Simulation summary

We ran LDA on gallium substituting for zirconium (GaZr) (next to 3 S and 3 Se) in triclinic ZrSSe [P1, triclinic] (site fraction 1/12) (remark: doubtful: it includes the strain energy of another functional's geometry) and found that its ΔE_sub is 4.22 eV.

As measured, bulk Sb2S3 (Pnma) has a smallest direct gap of 1.72 eV (single crystal, direct, optical absorption). We ran HSE06@PBE on a two-dimensional (2D) nanosheet of rhombohedral Sb2S3 [R-3m, rhombohedral] (layer count 2) and found that its calculated minimum direct band gap is 0.861 eV.